DFT results

Co2Pb5 in R-3m was studied in r2SCAN, where its volume per atom equals 23.9 Å3/atom.